Simulation summary

bilayer of GaSe-type GaInSe2 (Se-In-Ga-Se from the bottom) on SnSe2 with its upper layer shifted 7/12 of the cell's long diagonal from AbC CbbC stacking, letters read from the bottom, capitals for anions, all layers strained to one lattice, AbC AccA stacking at 1/3
functional: r²SCAN+rVV10
remark: not checked against measurements
energy relative to AbC AccA stacking: 15.91 meV per unit cell
interlayer separation measured between the facing planes of atoms: 3.260 Å
electrostatic potential difference (vacuum above minus vacuum below): 290.1 mV